DFT results

* B0.5Si0.5O1.5N0.167 glass: r2SCAN+rVV10 (remark: a learned potential made the glass) dens. 2.136 g/cc, Young's modulus E 46.1 GPa, mean number of nearest neighbours around a cation 3.46, avg. bond length 1.526 angstrom, formation energy relative to the pure elements -2.54 eV/atom
* amorphous Co68P22Mo10: r2SCAN meta-GGA (remark: a learned potential made the glass) dens. 8.238 g/cc, mean coordination number (MCN) 11.9, avg. bond length 2.511 angstrom, formation energy relative to the pure elements -0.110 eV/atom